Computed values

r2SCAN predicts that YRhO3 (Pnma, orthorhombic) has an average volume per atom of 11 Å3/atom.

r2SCAN gives PbMo2O6 (P4/mmm) an average volume per atom of 13 Å3/atom.